Computed values

Calculations on CsSnClBr2 (Pmmm) with PBEsol yield a ΔH_f of -1.35 eV/atom. With PBEsol, we obtain for tetragonal Li2NbO7SrTa (I4mm) (superlattice period 1 + 1) a directional harmonic mean hole mass ⟨1/m_h*⟩⁻¹ of 1.553 m0. With PBE, we obtain for KNbO3 (Pm-3m) a computed energy gap of 1.51 eV. Calculations on hexagonal HfN4W2Zr (P-6m2) (superlattice period 1 + 1) with MACE-MPA-0 (machine-learned potential) yield a ΔH_f of -0.77 eV/atom. Calculations on a 2D sheet of Bi2SeTe2 (bilayer, parallel stacking, Te over Se) with LDA (VWN) yield a computed energy gap of 0.47 eV. With r2SCAN, we obtain for orthorhombic BaCaNbO6Zr (Amm2) (superlattice period 2 + 2) a ΔH_f of -3.32 eV/atom. With PBE, we obtain for orthorhombic IrNi (Pmmm) (superlattice period 3 + 3) a net spin moment of 0.15 μB/atom. With PBE, we obtain for monoclinic CdK2PPbSb (Pm) (superlattice period 1 + 1) a ΔH_f of -0.27 eV/atom.